Computed values

Calculations on aqueous [Au(C3H4N2)(H2O)]⁺ (linear, singlet, ligand bound by 1 ring N, protonated at ring N; ligand, in any protonation state: imidazole) with ωB97M-V/SMD//B3LYP-D4 with no outer waters yield a Wiberg bond index (WBI) for Au–N(ligand ring) of 0.47 and an Au–OH₂ bond order (Wiberg) of 0.28.